Simulation summary

[rev-vdW-DF2] amorphous SiO2 with 4.1 OH per nm², band of the C-C stretch of CH3 bonded to C (mixed with the N-C stretch of CH2 bonded to C and N; the lower in wavenumber of 2 such; 2 modes per cell) at the reacting site after the step O-H* + O-Hf(NEtMe)3* → (O)2Hf(NEtMe)2* + HNEtMe (earlier: Hf(NEtMe)4 binds at O-H and loses NEtMe as HNEtMe), 1.5 nm² cell (remark: not checked against measurements; one small patch, and a learned potential made the glass; the product may have lower forms): infrared intensity I⊥ (per cell, field perpendicular to the surface plane) = 40 km/mol